Relaxed structures from a DFT study of P on N's site next to interstitial F in GaN (P63mc)

They can include metastable forms and reference structures, such as a clean host or a free molecule. Learned potentials proposed many of the starting structures, and made any amorphous part.

A periodic cell (FGa78N77P, charge -1), relaxed in HSE06:
157
Lattice="11.1438 -2.7574 5.1846 -1.592 -8.2721 10.3692 6.3679 -5.5148 -10.3692" pbc="T T T"
N 7.958 -6.43 -8.415
Ga 6.357 -7.354 -7.801
N 9.581 -7.362 -5.85
N 6.363 -7.347 -5.863
N 4.763 -4.604 -5.862
N 12.734 -7.343 -5.806
Ga 7.973 -6.456 -5.255
Ga 6.377 -9.161 -5.18
Ga 9.555 -9.187 -5.18
Ga 4.755 -6.446 -5.224
Ga 11.142 -6.428 -5.175
N 8.012 -6.503 -3.354
N 6.332 -3.6 -3.356
N 15.907 -9.198 -3.252
N 4.689 -6.484 -3.319
N 6.368 -9.194 -3.233
N 9.561 -9.205 -3.23
N 12.731 -9.188 -3.244
N 11.151 -6.425 -3.221
N 3.172 -3.674 -3.237
Ga 7.946 -4.604 -2.841
Ga 4.78 -10.098 -2.59
Ga 7.958 -10.102 -2.59
Ga 11.149 -10.118 -2.598
Ga 14.315 -10.117 -2.613
Ga 9.553 -7.358 -2.603
Ga 12.733 -7.352 -2.59
Ga 15.907 -7.362 -2.615
Ga 6.355 -7.328 -2.598
Ga 4.784 -4.618 -2.601
F 6.32 -5.538 -1.838
N 14.306 -10.123 -0.673
N 3.181 -7.352 -0.651
N 6.358 -12.865 -0.634
N 4.749 -10.147 -0.639
N 7.965 -10.137 -0.636
N 11.162 -10.139 -0.647
N 6.333 -7.512 -0.581
N 9.591 -7.426 -0.64
N 12.737 -7.355 -0.637
N 11.263 -4.583 -0.629
N 4.616 -4.545 -0.581
P 8.072 -4.535 -0.597
N 3.161 -1.818 -0.631
Ga 4.761 -11.963 0.007
Ga 7.958 -11.957 -0.002
Ga 11.157 -11.966 -0.007
Ga 14.325 -11.947 -0.005
Ga 6.347 -9.282 0.027
Ga 9.575 -9.242 -0.004
Ga 12.735 -9.195 -0.007
Ga 4.79 -6.425 -0.012
Ga 11.14 -6.429 0.002
Ga 14.334 -6.44 -0.002
Ga 3.087 -3.652 0.031
Ga 1.582 -0.908 0.007
Ga 7.945 -6.657 0.068
Ga 6.168 -3.586 0.069
N 9.55 -14.702 1.945
N 11.146 -11.956 1.947
N 14.316 -11.969 1.949
N 3.183 -9.186 1.941
N 12.71 -9.195 1.947
N 4.769 -11.953 1.954
N 7.963 -11.952 1.951
N 6.366 -9.22 1.974
N 9.554 -9.205 1.952
N 7.959 -6.484 2.017
N 1.595 -6.429 1.953
N 4.777 -6.435 1.96
N 11.137 -6.431 1.959
N 3.151 -3.671 1.98
N 6.325 -3.657 2.018
N 9.62 -3.641 2.066
Ga 7.964 -4.596 2.547
Ga 6.368 -12.864 2.581
Ga 9.557 -12.871 2.581
Ga 12.732 -12.878 2.589
Ga 4.767 -10.11 2.583
Ga 7.963 -10.113 2.591
Ga 11.14 -10.12 2.593
Ga 14.305 -10.122 2.571
Ga 3.186 -7.35 2.588
Ga 6.35 -7.376 2.61
Ga 9.563 -7.371 2.613
Ga 12.734 -7.357 2.586
Ga 1.576 -4.595 2.608
Ga 4.747 -4.602 2.61
Ga 11.184 -4.606 2.635
Ga 3.188 -1.836 2.584
Ga 6.36 -1.825 2.616
N 6.376 -12.86 4.525
N 9.57 -12.873 4.526
N 12.734 -12.867 4.543
N 1.643 -10.114 4.541
N 4.786 -10.086 4.516
N 7.971 -10.097 4.533
N 11.144 -10.115 4.547
N 12.684 -7.357 4.541
N 3.188 -7.348 4.545
N 7.951 -4.602 4.524
N 14.313 -15.622 4.574
N 6.357 -7.363 4.561
N 9.543 -7.362 4.56
N 1.592 -4.586 4.556
N 4.769 -4.604 4.561
N 11.146 -4.604 4.576
Ga 4.754 -11.929 5.112
Ga 7.987 -11.937 5.136
Ga 12.727 -14.696 5.196
Ga 11.148 -11.949 5.186
Ga 14.327 -11.942 5.173
Ga 3.211 -9.185 5.188
Ga 6.376 -9.201 5.189
Ga 9.557 -9.195 5.195
Ga 12.739 -9.191 5.179
Ga 1.609 -6.42 5.191
Ga 4.776 -6.438 5.193
Ga 7.948 -6.437 5.17
Ga 11.119 -6.443 5.195
Ga 6.365 -3.677 5.169
Ga 9.536 -3.685 5.165
N 12.729 -14.7 7.14
N 8.015 -11.922 7.06
N 11.157 -11.944 7.139
N 3.185 -9.176 7.138
N 6.384 -9.196 7.145
N 9.564 -9.186 7.145
N 1.596 -6.428 7.142
N 4.782 -6.443 7.143
N 7.956 -6.439 7.126
N 11.136 -6.437 7.139
Ga 9.555 -12.855 7.782
Ga 12.744 -12.864 7.776
Ga 1.608 -10.117 7.783
Ga 4.779 -10.111 7.764
Ga 7.976 -10.122 7.782
Ga 11.152 -10.108 7.78
Ga 6.374 -7.363 7.778
Ga 0.007 -7.348 7.781
Ga 3.185 -7.347 7.778
Ga 9.547 -7.348 7.775
N 4.738 -10.051 9.726
N 11.169 -10.097 9.737
N 8.033 -10.025 9.74
N 6.376 -7.368 9.73
N 3.178 -7.336 9.728
N 9.57 -7.311 9.726
Ga 11.231 -11.94 10.378
Ga 3.16 -9.16 10.363
Ga 6.376 -9.211 10.37
Ga 9.603 -9.125 10.376
Ga 8.239 -11.795 10.511
N 11.165 -11.943 12.333
N 6.368 -9.204 12.33
N 9.565 -9.179 12.33
Ga 7.972 -10.076 13.003

A periodic cell (FGa78N77P, charge +1), relaxed in HSE06:
157
Lattice="11.1438 -2.7574 5.1846 -1.592 -8.2721 10.3692 6.3679 -5.5148 -10.3692" pbc="T T T"
N 7.95 -6.442 -8.41
Ga 6.358 -7.355 -7.776
N 6.339 -7.371 -5.812
N 9.541 -7.352 -5.82
N 12.733 -7.336 -5.84
N 4.77 -4.595 -5.814
Ga 6.355 -9.218 -5.187
Ga 9.549 -9.186 -5.178
Ga 4.748 -6.433 -5.188
Ga 7.94 -6.45 -5.172
Ga 11.134 -6.431 -5.187
N 12.705 -9.155 -3.284
N 15.95 -9.164 -3.279
N 6.418 -9.222 -3.21
N 9.574 -9.184 -3.229
N 4.777 -6.382 -3.212
N 7.941 -6.448 -3.219
N 11.13 -6.426 -3.236
N 3.188 -3.673 -3.23
N 6.384 -3.666 -3.234
Ga 14.324 -10 -2.732
Ga 8.018 -10.116 -2.582
Ga 11.155 -10.1 -2.602
Ga 6.349 -7.367 -2.571
Ga 9.545 -7.349 -2.589
Ga 12.721 -7.332 -2.599
Ga 15.911 -7.349 -2.575
Ga 4.802 -4.55 -2.586
Ga 7.959 -4.606 -2.59
Ga 5.061 -10.306 -2.367
Ga 14.345 -11.94 -0.768
N 14.305 -10.019 -0.806
N 6.373 -12.883 -0.638
N 7.983 -10.112 -0.624
N 11.156 -10.105 -0.645
N 6.366 -7.356 -0.613
N 9.551 -7.353 -0.636
N 12.728 -7.337 -0.646
N 4.785 -4.584 -0.629
N 7.962 -4.595 -0.636
N 11.142 -4.59 -0.642
N 3.187 -1.842 -0.639
N 4.861 -10.153 -0.462
N 3.187 -7.26 -0.464
Ga 7.956 -11.954 0
Ga 11.128 -11.94 -0.028
Ga 3.222 -9.17 0.03
Ga 9.568 -9.187 0.007
Ga 12.744 -9.177 -0.024
Ga 7.965 -6.431 0.005
Ga 11.137 -6.426 -0.007
Ga 14.325 -6.431 0
Ga 3.187 -3.675 0.003
Ga 6.375 -3.671 0
Ga 1.599 -0.93 0.005
Ga 4.792 -11.998 0.073
Ga 6.426 -9.175 0.077
Ga 4.818 -6.398 0.075
F 15.095 -11.509 0.964
N 11.029 -11.946 1.925
N 12.711 -9.125 1.943
N 11.118 -6.411 1.946
N 9.53 -14.715 1.95
N 4.767 -11.964 2.003
N 7.911 -11.95 1.951
N 3.184 -9.194 1.968
N 6.385 -9.176 2.011
N 9.556 -9.191 1.962
N 1.571 -6.424 2.001
N 4.789 -6.438 2.009
N 7.961 -6.433 1.963
N 3.182 -3.683 1.955
N 6.354 -3.712 1.953
N 9.544 -3.666 1.951
P 14.333 -11.946 2.365
Ga 12.427 -13.041 2.588
Ga 6.35 -12.885 2.617
Ga 9.467 -12.877 2.591
Ga 4.782 -10.112 2.597
Ga 7.967 -10.12 2.599
Ga 11.153 -10.107 2.587
Ga 3.178 -7.353 2.598
Ga 9.548 -7.351 2.593
Ga 6.382 -7.344 2.631
Ga 12.707 -7.292 2.582
Ga 1.598 -4.586 2.611
Ga 4.763 -4.602 2.602
Ga 7.962 -4.598 2.59
Ga 11.137 -4.58 2.576
Ga 6.318 -1.896 2.581
Ga 3.167 -1.848 2.596
Ga 14.301 -9.766 2.815
N 14.336 -15.606 4.536
N 9.553 -12.866 4.542
N 12.748 -12.86 4.529
N 1.596 -10.114 4.543
N 4.774 -10.115 4.547
N 7.961 -10.13 4.542
N 11.165 -10.111 4.536
N 3.18 -7.357 4.549
N 12.738 -7.342 4.536
N 4.766 -4.588 4.544
N 11.15 -4.583 4.523
N 6.364 -12.884 4.563
N 9.553 -7.354 4.558
N 6.374 -7.35 4.584
N 1.595 -4.595 4.559
N 7.96 -4.591 4.554
Ga 9.554 -9.217 5.146
Ga 6.35 -3.66 5.149
Ga 9.568 -3.662 5.147
Ga 12.743 -14.711 5.187
Ga 4.774 -11.952 5.184
Ga 7.955 -11.962 5.194
Ga 11.143 -11.94 5.189
Ga 3.185 -9.195 5.181
Ga 6.37 -9.21 5.165
Ga 1.591 -6.438 5.184
Ga 4.761 -6.425 5.167
Ga 7.964 -6.43 5.188
Ga 11.156 -6.413 5.152
Ga 12.7 -9.151 5.255
N 12.733 -14.708 7.133
N 7.956 -11.958 7.142
N 11.148 -11.96 7.135
N 3.188 -9.194 7.135
N 6.37 -9.217 7.116
N 9.559 -9.246 7.085
N 1.594 -6.44 7.142
N 4.752 -6.421 7.119
N 11.177 -6.418 7.095
N 7.965 -6.432 7.195
Ga 9.643 -7.419 7.637
Ga 6.297 -7.394 7.679
Ga 9.549 -12.868 7.776
Ga 12.738 -12.873 7.779
Ga 1.603 -10.117 7.778
Ga 4.774 -10.115 7.77
Ga 7.963 -10.122 7.764
Ga 11.142 -10.132 7.79
Ga 0.033 -7.412 7.775
Ga 3.176 -7.361 7.77
N 9.619 -7.424 9.564
N 4.773 -10.109 9.721
N 7.965 -10.108 9.722
N 11.147 -10.126 9.736
N 3.179 -7.357 9.721
N 6.34 -7.367 9.672
Ga 6.369 -9.206 10.34
Ga 11.149 -11.96 10.363
Ga 7.96 -11.947 10.365
Ga 3.181 -9.193 10.364
Ga 9.561 -9.197 10.351
N 11.158 -11.979 12.313
N 6.312 -9.283 12.291
N 9.593 -9.247 12.317
Ga 7.96 -10.102 12.955

A periodic cell (FGa78N77P, charge +2, net moment 1 μB), relaxed in HSE06:
157
Lattice="11.1438 -2.7574 5.1846 -1.592 -8.2721 10.3692 6.3679 -5.5148 -10.3692" pbc="T T T"
N 7.944 -6.419 -8.405
Ga 6.355 -7.35 -7.777
N 6.376 -7.357 -5.827
N 9.549 -7.352 -5.814
N 12.731 -7.311 -5.784
N 4.792 -4.599 -5.798
Ga 6.355 -9.19 -5.181
Ga 9.517 -9.182 -5.153
Ga 4.776 -6.46 -5.216
Ga 7.953 -6.435 -5.175
Ga 11.118 -6.415 -5.154
N 12.736 -9.197 -3.276
N 4.775 -6.475 -3.264
N 3.142 -3.653 -3.287
N 6.363 -9.185 -3.229
N 9.548 -9.199 -3.221
N 15.912 -9.185 -3.233
N 7.968 -6.437 -3.211
N 11.145 -6.436 -3.221
N 6.354 -3.662 -3.101
Ga 4.67 -4.651 -2.736
Ga 4.78 -10.113 -2.593
Ga 7.949 -10.1 -2.587
Ga 11.153 -10.115 -2.606
Ga 14.32 -10.109 -2.609
Ga 6.372 -7.356 -2.596
Ga 9.57 -7.37 -2.591
Ga 12.74 -7.368 -2.611
Ga 15.924 -7.352 -2.58
Ga 7.995 -4.614 -2.585
N 4.477 -4.63 -0.789
N 11.18 -10.139 -0.656
N 14.333 -10.126 -0.659
N 12.758 -7.381 -0.663
N 11.266 -4.629 -0.653
N 6.352 -12.856 -0.639
N 4.773 -10.108 -0.64
N 7.943 -10.074 -0.635
N 3.189 -7.353 -0.638
N 9.637 -7.439 -0.65
N 6.374 -7.327 -0.634
N 8.257 -4.767 -0.592
Ga 5.748 -3.316 -0.583
N 3.171 -1.827 -0.638
Ga 11.155 -11.959 -0.009
Ga 14.327 -11.955 -0.006
Ga 4.767 -11.94 0.008
Ga 7.912 -11.896 0.005
Ga 9.594 -9.259 -0.004
Ga 3.186 -9.189 -0.006
Ga 6.345 -9.184 0.006
Ga 12.754 -9.208 -0.01
Ga 8.058 -6.651 0.027
Ga 11.188 -6.463 -0.003
Ga 4.772 -6.405 -0.019
Ga 14.32 -6.427 -0.048
Ga 2.997 -3.663 0.002
Ga 1.569 -0.893 0.015
P 7.261 -4.192 0.649
N 11.151 -11.981 1.949
N 14.332 -11.962 1.947
N 9.586 -9.262 1.946
N 3.193 -9.191 1.947
N 12.751 -9.21 1.946
N 11.161 -6.454 1.949
N 1.588 -6.43 1.948
N 4.786 -6.404 1.937
N 3.087 -3.662 1.947
N 9.494 -14.636 1.951
N 4.768 -11.944 1.963
N 7.921 -11.925 1.958
N 6.355 -9.181 1.96
N 8.053 -6.593 1.977
N 9.736 -3.687 1.982
F 5.837 -3.371 2.359
Ga 6.35 -12.856 2.613
Ga 12.757 -12.864 2.588
Ga 9.511 -12.797 2.604
Ga 4.777 -10.114 2.601
Ga 7.955 -10.097 2.593
Ga 11.173 -10.148 2.593
Ga 14.329 -10.132 2.592
Ga 9.634 -7.459 2.618
Ga 3.167 -7.369 2.575
Ga 6.376 -7.352 2.599
Ga 12.735 -7.376 2.577
Ga 8.261 -4.773 2.624
Ga 1.506 -4.601 2.604
Ga 11.271 -4.629 2.622
Ga 3.152 -1.821 2.609
Ga 4.485 -4.699 2.704
N 12.741 -12.873 4.54
N 1.627 -10.11 4.515
N 7.968 -10.112 4.544
N 11.146 -10.125 4.542
N 12.636 -7.371 4.528
N 3.179 -7.336 4.523
N 6.352 -7.342 4.539
N 1.576 -4.591 4.547
N 7.961 -4.597 4.5
N 14.322 -15.623 4.552
N 6.362 -12.863 4.579
N 9.543 -12.859 4.552
N 4.789 -10.113 4.57
N 9.53 -7.374 4.557
N 4.734 -4.61 4.582
N 11.147 -4.604 4.565
Ga 3.185 -9.172 5.143
Ga 6.353 -3.67 5.138
Ga 12.754 -14.695 5.215
Ga 11.148 -11.954 5.179
Ga 4.779 -11.946 5.21
Ga 7.959 -11.941 5.197
Ga 6.392 -9.181 5.159
Ga 9.558 -9.209 5.195
Ga 12.725 -9.203 5.177
Ga 4.765 -6.453 5.209
Ga 1.585 -6.425 5.181
Ga 7.944 -6.449 5.183
Ga 11.087 -6.44 5.198
Ga 9.558 -3.665 5.19
N 11.155 -11.948 7.125
N 6.411 -9.169 7.108
N 9.554 -9.198 7.146
N 3.159 -9.145 7.084
N 1.577 -6.412 7.13
N 4.774 -6.443 7.146
N 7.95 -6.428 7.126
N 11.099 -6.427 7.142
N 12.743 -14.708 7.152
N 7.97 -11.956 7.159
Ga 4.778 -9.979 7.641
Ga 9.584 -12.875 7.771
Ga 12.742 -12.866 7.76
Ga 1.617 -10.101 7.758
Ga 7.971 -10.116 7.778
Ga 11.144 -10.118 7.776
Ga 9.526 -7.357 7.778
Ga 0 -7.343 7.774
Ga 3.16 -7.318 7.77
Ga 6.372 -7.341 7.782
N 4.663 -9.831 9.588
N 7.957 -10.135 9.738
N 11.144 -10.111 9.729
N 6.377 -7.373 9.733
N 9.546 -7.356 9.728
N 3.135 -7.254 9.72
Ga 8.201 -11.932 10.399
Ga 11.219 -11.944 10.367
Ga 6.356 -9.213 10.358
Ga 9.557 -9.181 10.37
Ga 3.081 -9.034 10.376
N 11.201 -11.935 12.318
N 6.361 -9.229 12.315
N 9.547 -9.189 12.321
Ga 7.982 -10.126 12.978
Ga 4.726 -9.811 13.074

A periodic cell (FGa78N77P, charge +3), relaxed in HSE06:
157
Lattice="11.1438 -2.7574 5.1846 -1.592 -8.2721 10.3692 6.3679 -5.5148 -10.3692" pbc="T T T"
N 7.971 -6.448 -8.413
Ga 6.37 -7.375 -7.806
N 6.372 -7.375 -5.859
N 9.572 -7.371 -5.832
N 4.749 -4.613 -5.799
N 12.726 -7.329 -5.728
Ga 6.383 -9.207 -5.192
Ga 4.777 -6.492 -5.248
Ga 7.964 -6.509 -5.241
Ga 11.123 -6.417 -5.152
N 4.747 -6.52 -3.305
N 7.959 -6.501 -3.278
N 3.087 -3.633 -3.301
N 6.365 -9.207 -3.239
N 9.553 -9.208 -3.233
N 12.729 -9.197 -3.238
N 15.916 -9.209 -3.23
N 11.123 -6.42 -3.208
Ga 8.072 -4.666 -2.944
Ga 4.505 -4.724 -2.83
Ga 4.775 -10.123 -2.587
Ga 7.958 -10.119 -2.595
Ga 11.145 -10.121 -2.595
Ga 14.312 -10.125 -2.611
Ga 6.346 -7.381 -2.597
Ga 9.563 -7.388 -2.597
Ga 12.717 -7.363 -2.607
Ga 15.887 -7.383 -2.624
N 6.356 -3.779 -2.64
P 6.246 -4.659 -1.104
N 4.571 -4.804 -0.824
F 8.659 -4.729 -0.821
N 14.316 -10.099 -0.665
N 3.114 -7.429 -0.657
N 12.705 -7.353 -0.658
N 6.368 -12.877 -0.619
N 4.743 -10.168 -0.629
N 7.953 -10.115 -0.642
N 11.142 -10.099 -0.645
N 6.293 -7.489 -0.638
N 9.526 -7.362 -0.647
N 11.268 -4.578 -0.633
N 3.214 -1.839 -0.632
Ga 14.269 -6.406 -0.066
Ga 4.768 -11.985 0.022
Ga 7.948 -11.93 0.003
Ga 11.148 -11.922 0.002
Ga 14.351 -11.915 -0.005
Ga 6.337 -9.291 0.008
Ga 9.551 -9.213 -0.006
Ga 12.729 -9.186 -0.014
Ga 4.684 -6.602 0.017
Ga 7.884 -6.635 -0.001
Ga 11.127 -6.425 -0.01
Ga 3.144 -3.675 -0.017
Ga 1.595 -0.929 -0.001
Ga 6.492 -3.129 0.391
N 14.328 -11.972 1.947
N 9.539 -9.179 1.943
N 12.727 -9.187 1.941
N 1.596 -6.433 1.944
N 4.766 -6.43 1.941
N 7.923 -6.402 1.906
N 11.106 -6.419 1.939
N 3.201 -3.683 1.924
N 9.548 -14.681 1.989
N 4.775 -11.962 2.012
N 7.958 -11.937 1.965
N 11.146 -11.939 1.954
N 3.19 -9.187 1.953
N 6.364 -9.192 1.958
N 9.56 -3.66 1.958
N 6.374 -3.579 2.155
Ga 6.399 -12.891 2.561
Ga 9.556 -12.837 2.602
Ga 12.734 -12.845 2.613
Ga 14.284 -10.157 2.58
Ga 4.774 -10.086 2.568
Ga 7.958 -10.095 2.591
Ga 11.13 -10.1 2.587
Ga 3.169 -7.353 2.605
Ga 6.347 -7.354 2.596
Ga 12.668 -7.358 2.579
Ga 9.53 -7.345 2.577
Ga 1.595 -4.6 2.58
Ga 4.756 -4.606 2.612
Ga 7.983 -4.595 2.621
Ga 11.166 -4.599 2.608
Ga 3.197 -1.851 2.59
Ga 6.362 -1.713 2.746
N 9.56 -12.865 4.548
N 1.642 -10.095 4.537
N 7.959 -10.091 4.54
N 11.127 -10.108 4.538
N 6.365 -7.36 4.542
N 12.719 -7.358 4.527
N 9.539 -7.347 4.524
N 1.607 -4.595 4.532
N 4.78 -4.608 4.548
N 7.964 -4.605 4.55
N 11.15 -4.6 4.549
N 14.316 -15.642 4.579
N 6.389 -12.886 4.594
N 12.714 -12.888 4.557
N 4.791 -10.107 4.562
N 3.195 -7.36 4.553
Ga 4.766 -11.959 4.82
Ga 8.013 -11.908 5.141
Ga 12.737 -14.703 5.226
Ga 14.301 -11.999 5.187
Ga 11.147 -11.939 5.187
Ga 3.205 -9.184 5.207
Ga 6.384 -9.185 5.2
Ga 9.554 -9.178 5.179
Ga 12.713 -9.201 5.177
Ga 1.608 -6.425 5.185
Ga 4.78 -6.439 5.193
Ga 7.956 -6.442 5.185
Ga 11.13 -6.443 5.174
Ga 3.193 -3.692 5.187
Ga 6.365 -3.683 5.185
Ga 9.552 -3.695 5.19
N 8.007 -11.92 7.104
N 11.16 -11.937 7.136
N 9.554 -9.188 7.135
N 1.593 -6.44 7.137
N 4.779 -6.445 7.141
N 7.961 -6.446 7.128
N 11.149 -6.446 7.12
N 12.729 -14.701 7.171
N 3.202 -9.207 7.16
N 6.359 -9.211 7.156
Ga 9.597 -12.86 7.785
Ga 12.745 -12.852 7.775
Ga 1.597 -10.092 7.786
Ga 7.97 -10.087 7.778
Ga 11.149 -10.1 7.775
Ga 0.006 -7.345 7.79
Ga 3.183 -7.34 7.781
Ga 6.373 -7.344 7.777
Ga 9.557 -7.35 7.769
Ga 4.779 -10.046 7.883
N 7.97 -10.076 9.74
N 11.16 -10.096 9.73
N 3.169 -7.293 9.732
N 6.395 -7.28 9.725
N 9.56 -7.336 9.722
N 4.797 -9.826 9.808
Ga 11.237 -11.922 10.382
Ga 3.129 -9.074 10.418
Ga 9.597 -9.147 10.376
Ga 6.453 -9.044 10.426
Ga 8.275 -11.806 10.454
N 11.155 -11.938 12.334
N 9.554 -9.2 12.326
N 6.376 -9.178 12.365
Ga 7.967 -10.087 13.006

A periodic cell (FGa78N77P, charge +3), relaxed in HSE06:
157
Lattice="11.1438 -2.7574 5.1846 -1.592 -8.2721 10.3692 6.3679 -5.5148 -10.3692" pbc="T T T"
N 7.945 -6.414 -8.4
Ga 6.357 -7.348 -7.778
N 6.376 -7.357 -5.828
N 9.548 -7.35 -5.811
N 12.728 -7.317 -5.787
N 4.785 -4.601 -5.785
Ga 6.359 -9.189 -5.183
Ga 9.518 -9.18 -5.154
Ga 4.77 -6.471 -5.227
Ga 7.951 -6.439 -5.183
Ga 11.118 -6.413 -5.157
N 12.733 -9.195 -3.274
N 4.76 -6.502 -3.277
N 3.12 -3.65 -3.292
N 6.365 -9.189 -3.23
N 9.549 -9.197 -3.22
N 15.912 -9.181 -3.224
N 7.963 -6.442 -3.213
N 11.144 -6.431 -3.222
N 6.33 -3.675 -3.02
Ga 4.61 -4.694 -2.761
Ga 4.779 -10.11 -2.592
Ga 7.951 -10.103 -2.587
Ga 11.152 -10.114 -2.605
Ga 14.318 -10.106 -2.608
Ga 6.363 -7.363 -2.609
Ga 9.572 -7.37 -2.605
Ga 12.738 -7.366 -2.611
Ga 15.922 -7.347 -2.575
Ga 8.011 -4.617 -2.644
N 4.427 -4.68 -0.803
N 11.173 -10.139 -0.654
N 14.323 -10.128 -0.661
N 9.628 -7.421 -0.654
N 12.749 -7.38 -0.663
N 11.294 -4.624 -0.657
Ga 5.763 -3.432 -0.749
N 6.357 -12.857 -0.634
N 4.767 -10.112 -0.639
N 7.946 -10.082 -0.632
N 3.164 -7.375 -0.644
N 6.357 -7.331 -0.642
N 8.317 -4.7 -0.63
N 3.178 -1.837 -0.635
Ga 14.31 -6.423 -0.052
Ga 11.152 -11.963 -0.004
Ga 14.325 -11.955 -0.007
Ga 4.773 -11.942 0.017
Ga 7.926 -11.914 0.009
Ga 9.592 -9.263 -0.007
Ga 6.338 -9.205 0.007
Ga 12.748 -9.207 -0.01
Ga 8.036 -6.728 0.027
Ga 11.19 -6.452 -0.003
Ga 4.731 -6.438 -0.026
Ga 2.993 -3.667 0.005
Ga 1.58 -0.894 0.019
P 7.311 -4.276 0.551
N 14.323 -11.973 1.945
N 9.568 -9.23 1.943
N 12.739 -9.205 1.945
N 1.589 -6.425 1.945
N 4.785 -6.392 1.927
N 11.142 -6.437 1.946
N 3.089 -3.657 1.947
N 9.498 -14.646 1.961
N 11.145 -11.973 1.951
N 4.769 -11.94 1.973
N 7.924 -11.923 1.963
N 3.197 -9.188 1.95
N 6.354 -9.172 1.961
N 7.999 -6.524 1.958
N 9.739 -3.66 1.981
F 5.9 -3.412 2.291
Ga 6.351 -12.853 2.619
Ga 12.746 -12.865 2.592
Ga 9.513 -12.802 2.604
Ga 4.775 -10.111 2.608
Ga 7.951 -10.094 2.593
Ga 11.158 -10.137 2.591
Ga 14.307 -10.148 2.587
Ga 3.161 -7.365 2.577
Ga 6.348 -7.35 2.61
Ga 9.615 -7.43 2.613
Ga 12.714 -7.373 2.58
Ga 8.285 -4.723 2.646
Ga 1.507 -4.597 2.603
Ga 11.279 -4.618 2.63
Ga 3.15 -1.819 2.613
Ga 4.486 -4.685 2.7
N 12.732 -12.88 4.54
N 1.642 -10.107 4.518
N 7.966 -10.105 4.543
N 11.134 -10.12 4.538
N 9.516 -7.359 4.544
N 12.623 -7.369 4.528
N 3.184 -7.337 4.526
N 6.349 -7.338 4.542
N 1.579 -4.589 4.547
N 7.964 -4.585 4.505
N 14.325 -15.617 4.561
N 6.357 -12.857 4.597
N 9.542 -12.859 4.552
N 4.793 -10.114 4.584
N 4.739 -4.603 4.575
N 11.148 -4.596 4.567
Ga 6.35 -3.667 5.147
Ga 12.749 -14.696 5.219
Ga 14.32 -11.96 5.182
Ga 4.768 -11.946 5.204
Ga 7.966 -11.933 5.188
Ga 11.145 -11.95 5.177
Ga 3.194 -9.17 5.156
Ga 6.394 -9.178 5.166
Ga 9.554 -9.199 5.19
Ga 12.713 -9.201 5.175
Ga 1.592 -6.421 5.184
Ga 4.762 -6.445 5.212
Ga 7.938 -6.441 5.186
Ga 11.081 -6.433 5.197
Ga 9.565 -3.656 5.204
N 11.16 -11.942 7.123
N 3.173 -9.153 7.106
N 6.416 -9.168 7.118
N 9.558 -9.189 7.141
N 1.585 -6.415 7.134
N 4.774 -6.441 7.148
N 7.95 -6.424 7.125
N 11.1 -6.423 7.139
N 12.742 -14.705 7.157
N 7.979 -11.946 7.153
Ga 4.793 -9.969 7.664
Ga 9.595 -12.87 7.765
Ga 12.745 -12.861 7.762
Ga 1.618 -10.103 7.766
Ga 7.983 -10.107 7.777
Ga 11.147 -10.111 7.774
Ga 9.528 -7.35 7.777
Ga 0.008 -7.339 7.781
Ga 3.165 -7.319 7.779
Ga 6.374 -7.333 7.781
N 7.978 -10.123 9.74
N 11.152 -10.105 9.728
N 4.706 -9.931 9.65
N 6.373 -7.377 9.732
N 3.15 -7.293 9.73
N 9.548 -7.347 9.726
Ga 8.288 -11.889 10.417
Ga 11.246 -11.935 10.368
Ga 6.383 -9.2 10.368
Ga 9.578 -9.163 10.372
Ga 3.106 -9.083 10.391
N 11.206 -11.93 12.32
N 6.362 -9.239 12.319
N 9.557 -9.184 12.322
Ga 7.993 -10.098 12.994
Ga 4.725 -9.828 13.075
